First-principles data

At the harmonic transition-state theory on optB88-vdW//rev-vdW-DF2 level, Ti(CH3)Cl3* -> Ti(CH2)Cl3* + H* on γ-TiAl(110) with Al termination (remark: the same calculation in rev-vdW-DF2 missed its lab check on barriers) shows a log10 of the forward rate constant in s⁻¹ (200 °C) of -0.4, a log10 of the forward rate constant in s⁻¹ (300 °C) of 1.9, a log10 of the forward rate constant in s⁻¹ (400 °C) of 3.6, a log10 of the backward rate constant in s⁻¹ (300 °C, per site at unit coverages) of 1.5 and a log10 of the reaction probability per collision from the gas (300 °C) of 0.0. According to PBEsol on r2SCAN+rVV10 geometries, a vacuum-separated Hf0.5Zr0.5O2 (011) slab containing 8 cation planes and constructed from the non-centrosymmetric orthorhombic structure (space group Pca2_1) (polar axis c, Hf and Zr in alternate planes, at -1.5% biaxial strain, bare, faces named by its polarization as cut) (remark: not checked against measurements; the film left that phase as it relaxed, and what it became depends on the search) has an excess energy per surface area (mean of both faces, relative to the equally strained crystal) of 1.230 J/m², an energy relative to the bulk monoclinic (P21/c) phase without strain of 418.9 meV per cation and a vacuum level at the polarization's positive face minus that at its negative face of 0.00 eV. At the rev-vdW-DF2 level, Al(CH2CHCH2)Cl adsorbed on Al/Ni-terminated NiAl(110) (remark: this method missed its lab check) shows a formation energy (against Al(s), CH4(g), HCl(g) and H2(g)) of 0.72 eV. At the PBEsol + Boltzmann transport level, bcc Mo(110) with one adsorbed Ta atom per cell (112 Å² surface cell) (remark: the same calculation in r2SCAN missed its lab check) shows a diffuseness 1 - p of electron scattering (share of drift momentum lost, 0 if specular) of 0.433, an added resistivity times thickness per surface of a thick film (averaged over current directions) of 4.44 μΩ cm nm, an added resistivity times thickness per surface of a thick film (current along [001]) of 5.10 μΩ cm nm, an added resistivity times thickness per surface of a thick film (current along [1-10]) of 3.77 μΩ cm nm, a diffuse-scattering cross-section per defect of 36.5 Å² and a rise in resistivity times thickness over the clean surface's, scaled to one defect per nm² of 3.74 μΩ cm nm. According to r2SCAN+rVV10, the etch step (*O)2HfF2 + HF(g) → (*O)HfF3 + *OH (HF breaking the Hf-O back bond; once the site has reacted with 1 HF; Hf in place of the reacting Si atom; the site also has a dative bond to *OH) on α-cristobalite SiO2(101) slab terminated by 4.9 single Si–OH groups per nm² of surface (supercell cross-section 1.63 nm²) has a length of the new Hf-F bond in the product of 1.93 Å and a length of the new O-H bond in the product of 0.97 Å. At the r2SCAN on r2SCAN+rVV10 geometries level, a Cl atom (in C2H6ClSi; bonded to Si) of reacted SiMe2Cl2 (split into C2H6ClSi (on Co) and Cl (on Co and Si)) on clean Si-Co-Si trilayer-terminated CoSi2(111) (areal coverage of 0.91 per square nanometer) (remark: other products may be lower) shows a Bader charge of Cl (ground state) of -0.77 e, a Bader charge of Cl (with the core hole, counting its charge) of -0.05 e and an adsorbate's gain of Bader electrons with the core hole (which overstates the charge transfer) of 0.51. According to r2SCAN+rVV10, bare Ru(0001) following nitrogen adsorption, 5.3 × 10¹⁴ cm⁻² N added (0.76 nm^2 surface supercell) (remark: this method missed its lab check on level shifts) has a work function of 5.50 eV and a change in work function from the unmodified surface of 0.42 eV. At the transition-state theory on ωB97M-V//r2SCAN+rVV10 level, the reaction Ru(acac)2(CO)2 → Ru(acac)2(CO)* + CO (Ru(acac)2(CO)2 = bis(acetylacetonato)dicarbonylruthenium) on OH- and NH-terminated β-Si3N4(0001) (6.0 OH/nm², 6.0 NH/nm²) (1.50 nm² periodic slab, gas held at 10 Pa) (remark: r2SCAN+rVV10 missed its lab check on sticking probabilities; a lower path may exist; the saddle may be that of another motion; the slab has a lower form; with estimated vibrations) shows a log10 of the rate constant of the reaction from the adsorbed state in s⁻¹ (250 °C) of -3.9.